First-principles data

We ran LC-ωPBE-D3(BJ)/SMD//B3LYP-D4 with no outer waters on the aqueous conversion of [Mn(C6H6O7)(H2O)3] (octahedral, sextet, ligand bound by 1 alcohol OH and 2 carboxyl O, protonated at carboxyl O and coordinated alcohol O) to [Mn(C6H6O7)(H2O)5] (octahedral, sextet, ligand bound by 1 carboxyl O, protonated at alcohol O and carboxyl O) (balanced by liquid water; ligand, in any protonation state: citrate) (remark: not checked against measurements) and found that its Gibbs energy change under standard-state conditions at 25 °C is 24.4 kJ/mol. We ran LC-ωPBE-D3(BJ)/SMD//B3LYP-D4 with no outer waters on the aqueous conversion of [Ba(HO2)(OH)(H2O)6] (distorted square antiprismatic, singlet, ligand bound by 1 OH, protonated at coordinated O) to [Ba(HO2)(OH)(H2O)5] (dodecahedral, singlet, ligand bound by 1 O and 1 OH, protonated at coordinated O) (balanced by liquid water; ligand, in any protonation state: peroxide) (remark: not checked against measurements) and found that its Gibbs energy change under standard-state conditions at 25 °C is -13.5 kJ/mol. We ran ωB97M-V/SMD//B3LYP-D4 with no outer waters on the aqueous conversion of [Ru(C4H3O6)(OH)(H2O)2] (octahedral, triplet, ligand bound by 1 alcohol O and 2 carboxyl O, protonated at alcohol O) to [Ru(C4H4O6)(OH)2(H2O)] (trigonal bipyramidal, singlet, ligand bound by 1 alcohol O and 1 carboxyl O, protonated at alcohol O and carboxyl O) (balanced by liquid water; ligand, in any protonation state: L-tartrate) (remark: not checked against measurements) and found that its Gibbs energy change under standard-state conditions at 25 °C is 9.1 kJ/mol. When the aqueous conversion of [Zr(HPO4)(OH)(H2O)4]⁺ (pentagonal bipyramidal, singlet, ligand bound by 2 phosphoryl O, protonated at phosphoryl O) to [Zr(H2PO4)(OH)2(H2O)4]⁺ (pentagonal bipyramidal, singlet, ligand bound by 1 phosphoryl O, protonated at phosphoryl O ×2) (balanced by liquid water; ligand, in any protonation state: phosphate) is calculated with r2SCAN-D4/SMD//B3LYP-D4 with no outer waters (remark: not checked against measurements), the Gibbs energy change under standard-state conditions at 25 °C is 8.3 kJ/mol. We ran r2SCAN-D4/SMD//B3LYP-D4 with no outer waters on the aqueous conversion of [La(SO4)(OH)(H2O)6] (distorted dodecahedral, singlet, ligand bound by 1 sulfuryl O) to [La(SO4)(OH)(H2O)3] (octahedral, singlet, ligand bound by 2 sulfuryl O) (balanced by liquid water; ligand, in any protonation state: sulfate) (remark: not checked against measurements) and found that its Gibbs energy change under standard-state conditions at 25 °C is 5.4 kJ/mol. When the aqueous conversion of [Ce(H2PO2)(H2O)7]²⁺ (dodecahedral, doublet, ligand bound by 1 O) to [Ce(H2PO2)(H2O)8]²⁺ (capped square antiprismatic, doublet, ligand bound by 1 O) (balanced by liquid water; ligand, in any protonation state: hypophosphite) is calculated with r2SCAN-D4/SMD//B3LYP-D4 with no outer waters (remark: not checked against measurements; Ce's f orbital was held fixed, which can move it by several kJ/mol), the Gibbs energy change under standard-state conditions at 25 °C is -2.9 kJ/mol. We ran r2SCAN-D4/SMD//B3LYP-D4 with no outer waters on the aqueous conversion of [Ti(C6H4O2)(H2O)4]⁺ (octahedral, doublet, ligand bound by 2 phenolic O) to [Ti(C6H5O2)(OH)(H2O)4]⁺ (octahedral, doublet, ligand bound by 1 phenolic O, protonated at phenolic O) (balanced by liquid water; ligand, in any protonation state: catecholate) (remark: not checked against measurements) and found that its Gibbs energy change under standard-state conditions at 25 °C is 12.6 kJ/mol. When the aqueous conversion of [TiCl2(OH)2(H2O)2]⁻ (distorted octahedral, doublet) to [TiCl2(OH)2]⁻ (tetrahedral, doublet) (balanced with H2O(l)) is calculated with ωB97M-V/SMD//B3LYP-D4 with no outer waters (remark: not checked against measurements), the Gibbs energy change under standard-state conditions at 25 °C is 13.4 kJ/mol.